First-principles data

* L21 InPd2Mn, at 5 GPa: LDA net magnetic moment μ 0.99 μB/atom
* Sn2YN3 (space group P-3m1): PBEsol elastic stiffness coefficient c44 44.64 GPa, Poisson's ratio from the Hill-averaged bulk and shear moduli 0.341, polycrystalline longitudinal elastic wave velocity vl 5.557 km/s, aggregate shear-wave velocity VS 2.731 km/s, ΘD (elastic) 377.1 K